{"formula": "a-InGaZnO₄ at a low density of 5.24 g/cm³", "case": "O atom (bonded to 2 Ga and 1 Zn; 3.43 Å from the defect) at an O vacancy (charge +2; the missing O was bonded to 1 In and 2 Zn; nearest metals Zn at 2.2 Å, In at 2.4 Å, Zn at 3.0 Å, Ga at 3.1 Å and Ga at 3.2 Å)", "xc": "r2SCAN", "remark": "not checked against measurements; a learned potential made the glass; without the cell's charged background, about 0.2 eV higher per unit of positive charge; with the core hole its sign may differ", "O 1s binding energy shift in the initial-state approximation, relative to the O mean in the pristine film [eV]": 0.57, "initial-state O 1s core-level binding energy shift relative to the same atom in the defect-free structure [eV]": 0.61}